The band of the bend of OH bonded to two Al (the 4th highest in wavenumber of 4 such; one mode per cell) at the reacting site before the step O-H* + SiMe3Cl → O-SiMe3* + HCl on hydroxylated alpha-Al<sub>2</sub>O<sub>3</sub> (0001) carrying 15.3 × 10¹⁴ bridging OH/cm² (in-plane cell area of 1.4 nm²) was studied in r²SCAN+rVV10 (remark: such values missed their lab check in r2SCAN+rVV10; less sure, as it couples to atoms that were held), where its harmonic wavenumber equals 764 cm-1 and its harmonic wavenumber with D in place of H equals 610 cm-1.
Within rev-vdW-DF2, the band of the scissor of NH2 bonded to Hf and N (one mode per cell) at the reacting site after the step O-HfCl3* + N2H4 → O-HfCl2(NHNH2)* + HCl (earlier: HfCl4 binds at O-H and loses Cl as HCl) on alpha-cristobalite SiO<sub>2</sub> (101) surface carrying 4.9 × 10¹⁴ single silanols/cm² (in-plane cell area of 1.6 nm²) (remark: such values missed their lab check in r2SCAN+rVV10; the product may have lower forms) is found to have a harmonic wavenumber of 1583 cm-1.